* Sn3Mg2O8 [P63mc, no. 186], neutral point defect V(Mg) (4-fold site), calculated in a cell of 26 atoms: r2SCAN meta-GGA net spin magnetic moment per cell 2 μ_B, maximum site-projected spin moment 0.557 μ_B
* ZnTa2S4 [P-3m1, no. 164], point defect Ni(Zn), 1-in-4 replacement: MS2 net spin magnetic moment per cell 1.364 μ_B, maximum site-projected spin moment 0.933 μ_B